DFT results

Na2ZrGeO5 (space group P21/c)
functional: hybrid DFT (HSE06)
calculated electronic band gap: 5.2 eV